Simulation summary

Formula & Space group & Theory & Energy of formation [eV/atom] \\
\hline
ZnSnO$_3$ & C2/m & SevenNet-0 (machine-learned potential) & -1.56 \\